Calculated properties

Compound & Symmetry & Functional & Result \\
\hline
YOI & P4/nmm & HSE06+D3 & net magnetic moment μ 0.00 μ_B/atom \\
HgPt₇O₁₆ & C2/m & r2SCAN meta-GGA & crystal density 11.40 g/cc; energy relative to competing phases 76 meV atom⁻¹; E_coh per atom 4.05 eV per atom; N(EF) 0.19 per eV per atom \\
WS2: monolayer WS2 with 3 S removed, structure d1039d & - & PBEsol & energy relative to the starting structure 2.18 eV \\
LaRh₄B₄ & P4₂/n & r2SCAN meta-GGA & ΔHf -0.65 eV per atom \\